Computed values

formula & system & theory & remark & energy of the +2/+1 transition level relative to the valence-band edge of GaN [eV] \\
\hline
an N vacancy near the interface of Al2O3 on GaN(0001) & 0.9 Å into the GaN from interface 2, the N face, (000-1), of GaN against Al2O3, at a site bonded to 1 Al + 3 Ga & TASK & one site in one model; a metastable level in HSE06; the same calculation in HSE06 missed its lab check & 0.19 \\